PET-OMAD-S (machine-learned potential) run on ZnCu2Au (space group P4/mmm) finished: Hill shear modulus = 47.04 GPa, Young's modulus (Voigt–Reuss–Hill average) = 127.0 GPa, elastic tensor component C11 = 185.9 GPa, elastic tensor component C12 = 119.1 GPa, elastic tensor component C13 = 121.5 GPa, elastic tensor component C33 = 173.6 GPa
MACE-MPA-0 (machine-learned potential) run on MoTa2CN2 (space group Pm) (remark: doubtful: it relaxed to a cell whose proportions differ from the given one's by over 8%) finished: Hill shear modulus = 77.65 GPa, Young's modulus (Voigt–Reuss–Hill average) = 212.0 GPa, Poisson's ratio (Hill) = 0.365, longitudinal acoustic velocity (polycrystalline average) = 5.452 km/s, polycrystalline transverse sound velocity = 2.514 km/s, θ_D from elastic constants = 376.7 K
DFT (PBEsol) run on SiGe3O8 (space group C2) finished: Hill shear modulus = 26.23 GPa, Young's modulus (Voigt–Reuss–Hill average) = 52.46 GPa, highest Gamma-point phonon wavenumber of the calculated cell = 1045 cm⁻¹, SiO2–GeO2 mixing energy (P41212 endmembers as reference) = 7.202 meV per atom, Poisson's ratio (Hill) = 0.000, longitudinal acoustic velocity (polycrystalline average) = 3.862 km/s
DFT (r2SCAN) run on Cd2MgSe3 (space group P-3m1) finished: Hill shear modulus = 36.49 GPa, Young's modulus (Voigt–Reuss–Hill average) = 93.02 GPa, elastic tensor component C11 = 117.9 GPa, elastic tensor component C12 = 43.34 GPa, elastic tensor component C13 = 44.94 GPa